Relaxed structures from a DFT study of Ru(EtCp)2 adsorbed on Si0.5Ge0.5(100), with OH on each dimer's Si and H on its Ge, on alternate sides of the row

They can include metastable forms and reference structures, such as a clean host or a free molecule. Learned potentials proposed many of the starting structures, and made any amorphous part.

A slab (C14Ge28H42O4RuSi28), relaxed in r2SCAN+rVV10 with the first 32 atoms held:
117
Lattice="11.0667 0 0 0 11.0667 0 0 0 35" pbc="T T F"
H 3.598 0.842 5.015
H 9.121 0.841 5.006
H 4.704 1.916 5.021
H 10.257 1.954 5.036
H 0.807 3.582 5.037
H 6.372 3.599 5.017
H 1.93 4.685 5.029
H 7.483 4.721 5.046
H 9.133 6.326 5.044
H 3.584 6.371 5
H 4.724 7.489 5.036
H 10.237 7.505 5.044
H 0.831 9.102 5.049
H 6.342 9.119 5.042
H 1.928 10.234 5.017
H 7.467 10.225 5.018
Ge 2.767 0 5.959
Ge 8.3 0 5.959
Si 0 2.767 5.959
Ge 5.533 2.767 5.959
Ge 2.767 5.533 5.959
Si 8.3 5.533 5.959
Si 0 8.3 5.959
Si 5.533 8.3 5.959
Si 1.383 1.383 7.343
Ge 6.917 1.383 7.343
Si 4.15 4.15 7.343
Ge 9.683 4.15 7.343
Si 1.383 6.917 7.343
Si 6.917 6.917 7.343
Ge 4.15 9.683 7.343
Ge 9.683 9.683 7.343
Si 2.72 2.811 8.678
Si 0.047 5.516 8.705
Ge 5.536 5.529 8.72
Ge 2.754 8.274 8.739
Si 8.259 8.302 8.69
Si 5.544 11.052 8.715
Ge 0.004 0.041 8.761
Ge 8.338 2.739 8.783
Ge 4.109 1.387 9.992
Ge 9.665 6.901 9.997
Si 1.363 4.134 10.14
Si 6.944 4.163 10.058
Si 1.397 9.69 10.059
Si 9.731 1.408 10.221
Ge 4.153 6.906 10.214
Ge 6.902 9.67 10.16
Ge 5.536 2.786 11.361
Si 8.289 5.534 11.37
Ge 11.061 8.315 11.382
Si 2.761 11.047 11.362
Ge 8.353 0.003 11.603
Si 0.041 2.773 11.592
Ge 2.715 5.497 11.628
Si 5.526 8.297 11.614
Si 1.456 1.284 12.832
Si 6.969 6.843 12.82
Si 4.078 9.746 12.824
Ge 6.855 1.441 12.901
Ge 9.649 4.246 12.892
Si 9.774 9.632 12.894
Ge 4.217 4.077 12.952
Ge 1.281 6.979 12.977
Si 5.051 0.409 14.062
Ge 3.311 2.129 14.112
Si 6.037 5.096 14.118
Ge 8.752 7.831 14.084
Ge 2.259 8.895 14.143
Si 0.476 10.607 14.107
Ge 7.76 3.334 14.155
Si 10.466 6.108 14.187
H 0.456 2.557 15.527
H 8.32 8.192 15.518
H 2.943 2.385 15.575
H 8.136 2.974 15.607
O 5.562 5.554 15.643
H 2.677 8.563 15.588
O 5.459 10.954 15.594
O 10.99 11.009 15.612
O 10.63 5.873 15.808
H 6.307 0.197 15.924
H 0.036 5.094 16.133
H 6.121 6.201 16.083
H 0.487 0.453 16.219
C 0.46 2.94 16.537
H 2.297 4.239 16.591
H 3.534 0.339 17.042
H 5.216 2.063 17.04
C 1.429 3.841 17.096
H 9.671 2.056 17.418
C 10.534 2.693 17.536
H 4.367 3.544 17.458
H 1.245 10.159 17.748
C 5.09 2.814 17.822
C 2.982 0.497 17.957
H 6.045 3.326 17.954
H 1.486 6.834 17.984
Ru 1.407 2.005 18.269
C 1.771 10.903 18.33
C 1.037 4.152 18.438
C 10.889 3.438 18.7
C 3.371 1.368 19.025
C 1.26 6.572 19.019
C 4.624 2.18 19.127
H 2.797 5.063 19.195
H 0.182 6.675 19.154
C 1.714 5.141 19.328
H 5.416 1.526 19.515
C 1.397 0.298 19.627
H 10.341 3.462 19.63
H 1.761 7.29 19.671
H 4.476 2.955 19.885
C 2.383 1.238 20.053
H 0.525 11.057 20.183
H 1.504 4.896 20.373
H 2.388 1.773 20.991

A slab (C14Ge28H42O4RuSi28), relaxed in r2SCAN+rVV10 with the first 32 atoms held:
117
Lattice="11.0667 0 0 0 11.0667 0 0 0 35" pbc="T T F"
H 3.598 0.842 5.015
H 9.121 0.841 5.006
H 4.704 1.916 5.021
H 10.257 1.954 5.036
H 0.807 3.582 5.037
H 6.372 3.599 5.017
H 1.93 4.685 5.029
H 7.483 4.721 5.046
H 9.133 6.326 5.044
H 3.584 6.371 5
H 4.724 7.489 5.036
H 10.237 7.505 5.044
H 0.831 9.102 5.049
H 6.342 9.119 5.042
H 1.928 10.234 5.017
H 7.467 10.225 5.018
Ge 2.767 0 5.959
Ge 8.3 0 5.959
Si 0 2.767 5.959
Ge 5.533 2.767 5.959
Ge 2.767 5.533 5.959
Si 8.3 5.533 5.959
Si 0 8.3 5.959
Si 5.533 8.3 5.959
Si 1.383 1.383 7.343
Ge 6.917 1.383 7.343
Si 4.15 4.15 7.343
Ge 9.683 4.15 7.343
Si 1.383 6.917 7.343
Si 6.917 6.917 7.343
Ge 4.15 9.683 7.343
Ge 9.683 9.683 7.343
Si 2.724 2.81 8.671
Si 0.048 5.517 8.702
Ge 5.537 5.532 8.723
Ge 2.759 8.274 8.745
Si 8.253 8.303 8.686
Si 5.544 11.049 8.714
Ge 0.004 0.04 8.761
Ge 8.332 2.741 8.788
Ge 4.117 1.393 9.985
Ge 9.655 6.899 9.986
Si 1.376 4.14 10.126
Si 6.935 4.163 10.068
Si 1.405 9.698 10.062
Si 9.718 1.394 10.22
Ge 4.168 6.914 10.226
Ge 6.891 9.654 10.163
Ge 5.527 2.784 11.375
Si 8.275 5.547 11.373
Ge 11.052 8.316 11.36
Si 2.777 11.063 11.361
Si 0.046 2.773 11.55
Ge 2.741 5.49 11.624
Ge 8.328 11.048 11.603
Si 5.534 8.295 11.658
Si 1.454 1.31 12.804
Ge 9.659 4.233 12.836
Ge 6.829 1.414 12.905
Si 6.982 6.829 12.885
Ge 1.286 6.98 12.933
Si 9.754 9.605 12.887
Si 4.083 9.778 12.854
Ge 4.235 4.087 12.986
Si 0.467 10.622 14.034
Si 5.028 0.45 14.14
Ge 3.259 2.165 14.149
Ge 7.822 3.268 14.12
Ge 8.806 7.785 14.132
Ge 2.218 8.915 14.097
Si 6.123 5.017 14.17
Si 10.526 6.045 14.152
H 5.075 8.551 15.547
O 5.601 0.072 15.639
H 2.812 2.503 15.587
H 8.234 2.918 15.563
H 8.41 8.163 15.567
H 2.55 8.666 15.571
O 0.117 11.039 15.613
O 10.842 5.651 15.733
H 10.342 0.413 15.757
O 5.922 5.256 15.786
H 0.217 4.811 15.884
H 5.513 6.072 16.108
H 5.049 10.641 16.27
H 3.24 6.881 16.637
C 5.077 8.177 16.561
C 4.11 7.283 17.135
H 1.952 10.723 17.075
H 0.218 9.048 17.183
H 6.939 9.068 17.425
H 1.183 7.61 17.508
C 6.075 8.434 17.553
H 4.231 0.968 17.699
C 0.44 8.286 17.933
H 4.088 4.305 18.044
C 2.528 10.602 17.98
H 10.596 7.712 18.109
C 3.736 0.227 18.308
Ru 4.136 9.13 18.287
C 4.509 6.985 18.476
C 5.724 7.7 18.725
C 4.294 4.572 19.083
C 2.181 9.75 19.078
H 5.37 4.47 19.236
H 2.751 6.078 19.241
C 0.95 8.912 19.225
C 3.834 6.003 19.377
C 4.15 10.868 19.605
H 3.784 3.855 19.729
H 6.277 7.686 19.653
H 0.163 9.543 19.657
H 1.149 8.132 19.967
H 5.029 0.138 20.133
C 3.192 9.921 20.077
H 4.04 6.259 20.419
H 3.221 9.408 21.027
